* a-SiO2 on a-InGaZnO4 (model 2), added N atom (bonded to 2 Si at 1.67 to 1.69 Å and 1 In at 2.13 Å; 1.7 Å into the amorphous SiO2 from the interface) at an O vacancy with added N (charge -1; 1.7 Å into the amorphous SiO2 from the interface) in a stack: HSE06 ΔSCF (remark: atoms' shifts narrowly missed their lab check; one small model of the interface) N 1s BE vs. amorphous InGaZnO4 VBM (calibrated to one measured line) 393.79 eV
* clean Cu(110) surface, N atom (in NH2; bonded to 2 H, and to 2 Cu of the surface; one of 2 alike) of the adsorbed product of the step N2H4 → NH2* + NH2* (N2H4 dissociates at its N-N bond), adsorbate coverage of 0.93 per nm²: r2SCAN ΔSCF on r2SCAN+rVV10 geometries (remark: the product may have lower forms) N 1s core-level binding energy (CLBE, Fermi-level reference, aligned to one measured peak) 397.67 eV
* TiN(111), with a full layer of NH in the places of the next N, N atom (in C7H13N2Ti; bonded to 2 H and Ti; accepting an H bond from N, donating an H bond to N) of the adsorbed product of the step N-Ti(C5H5)(NMe2)2* + NH3 → N-Ti(C5H5)(NH2)(NMe2)* + HNMe2 (earlier: TiCp(NMe2)3 binds at N-H and loses NMe2 as HNMe2), coverage 1.08 per nm²: PBEsol ΔSCF on r2SCAN+rVV10 geometries (remark: its lab check passed, but had no case like this; an idealized termination; the product may have lower forms; the hole is probably overscreened in this small cell) N 1s core-level binding energy (CLBE, Fermi-level reference, aligned to one measured peak) 398.20 eV, ΔEB(N 1s) relative to the substrate line 0.76 eV
* hydroxylated α-cristobalite SiO2(101) (single silanols, 4.9 OH/nm²), N atom (in a molecule with no bond to the surface; bonded to 2 C and Mo; one of 4 alike) of intact adsorbed Mo(NMe2)4, adsorbate coverage of 0.61 per nm²: r2SCAN ΔSCF on r2SCAN+rVV10 geometries (remark: its lab check passed, but had no case like this) N 1s core-level binding energy (CLBE, from the surface's pre-adsorption vacuum level, aligned to one measured peak) 403.15 eV
* bare, unpassivated NiSi(010) (space group No. 62, Pnma setting, b shortest), N atom (bonded to C and W, and to Si of the surface) of intact adsorbed W(NtBu)2(NMe2)2, adsorbate coverage of 0.44 per nm²: r2SCAN ΔSCF on r2SCAN+rVV10 geometries (remark: its lab check passed, but had no case like this; the thin slab distorts; the surface is metastable, as it has a lower form; partly dissociated, with a bond stretched by over 18%) N 1s core-level binding energy (CLBE, Fermi-level reference, aligned to one measured peak) 397.42 eV
* bare Ta(110), N atom (bonded to 2 C and Si, and to Ta of the surface) of intact adsorbed SiMe3(NMe2), coverage 0.81 per nm²: PBEsol ΔSCF on r2SCAN+rVV10 geometries (remark: its lab check passed, but had no case like this) N 1s core-level binding energy (CLBE, Fermi-level reference, aligned to one measured peak) 399.80 eV
* NH2- and NH-covered beta-phase Si3N4(0001) (6.0 and 6.0 per nm², respectively), N atom (in C2H10N3Si; bonded to 2 H and N) of the adsorbed product of the step N-SiH(NMe2)2* + N2H4 → N-SiH(NMe2)(NHNH2)* + HNMe2 (earlier: SiH(NMe2)3 binds at N-H and loses NMe2 as HNMe2), adsorbate coverage of 0.67 per nm²: PBEsol ΔSCF on r2SCAN+rVV10 geometries (remark: its lab check passed, but had no case like this; the product may have lower forms) N 1s core-level binding energy (CLBE, from the surface's pre-adsorption vacuum level, aligned to one measured peak) 403.74 eV, ΔEB(N 1s) relative to the substrate line 3.19 eV
* Si(100)-(2×1), with one NH2 and one H on each dimer, and every NH2 on the same side of the row, surface N atom (bonded to 2 H and Si, and to Al of the adsorbate; donating an H bond to N; level with the adsorbate-free surface's top heavy atom) beside intact adsorbed AlMe2(OiPr), coverage 0.85 per nm²: r2SCAN ΔSCF on r2SCAN+rVV10 geometries (remark: its lab check passed, but had no case like this) N 1s core-level binding energy (CLBE, from the surface's pre-adsorption vacuum level, aligned to one measured peak) 403.33 eV